First-principles data

Zn3HgO4 (Pmn2_1, #31) by GW (G₀W₀@HSE06) -> calculated energy band gap 2.1 eV
Au2NiLa6N (P2_1/c, #14), 197Au Mössbauer parameters by r²SCAN -> gold quadrupole splitting Δ 1.80 mm/s, zz component of the Au electric-field-gradient tensor in its principal axis system 15.5 ×10²¹ V/m², (V_xx − V_yy)/V_zz at the Au site 0.78
orthorhombic TiBaO3, Ti-site Al (AlTi), growth conditions giving the lowest defect formation energy by r2SCAN with HSE06 band edges (remark: further charges may be stable; By its imaginary polar vibration the perfect crystal would distort at 0 K, and these numbers are for the undistorted form) -> defect formation energy with E_F halfway between the VBM and CBM 0.55 eV
VSrKO4 (P2_12_12_1, #19), at T = 600 K by r²SCAN -> Γ_4ph as a percentage of Γ_total for heat-carrying phonons 21
Y2Ti2O7 (C2/m) by r²SCAN -> h⁺ polaron eff. mass 7.2 m0
brookite TiO2 by r²SCAN -> h⁺ polaron eff. mass 2.8 m0
SnMn2S6 (C2/m, #12) by r2SCAN+rVV10 -> θ_CW 229 K, velocity of the slowest spin waves 1.2 km/s
NaBaP3O9 (P212121), at 600 K by r²SCAN -> a-axis κ_ph within one 100 nm crystallite 0.54 W/(m K), c-axis lattice thermal conductivity of a single 100 nm grain 0.67 W/(m K)
NiRbCs2Cl6 (Fm-3m, #225) by HSE06 -> calculated energy band gap 0.6 eV
BaTiSi3O9(11-20) covered by Ti3Ge(101) by r2SCAN+rVV10 -> interface dipole Δ -0.99 eV
Sc6AtO12 (R-3, #148) by r²SCAN -> formation energy -3.1 eV/atom
MnC2O6 (R-3, #148) by r2SCAN + SOC -> Mn orbital magnetic moment (spin quantization axis along c) -0.013 μ_B, μ_orb of Mn (spins ∥ a) -0.014 μ_B
pyrite-type RuS2 by GW (G₀W₀@r2SCAN) -> calculated minimum vertical gap between the valence and conduction bands 1.45 eV, calculated E_g^SOC 1.20 eV, calculated direct gap E_g,dir with spin-orbit coupling included 1.41 eV [experiment: smallest direct gap 1.85 eV, band gap 1.3 eV]
α-Al2O3 (R-3c), Cl on O's site next to La on Al's site by HSE06 (remark: shallow levels aren't counted) -> max. stable charge state 2 e
VDyO3 (P2_1/c, #14) by r2SCAN+U -> elastic stiffness constant C44 98.7 GPa, elastic stiffness constant C55 116 GPa, elastic stiffness constant C66 84.2 GPa, elastic stiffness constant C15 13.2 GPa, elastic stiffness constant C25 -6.6 GPa, elastic stiffness constant C35 1.8 GPa
Cr2MoSi6 (C222, #21) by HSE06 + SOC -> S_undoped(600 K) with DOS scattering 262 μV K⁻¹, S_undoped(900 K) with DOS scattering 278 μV K⁻¹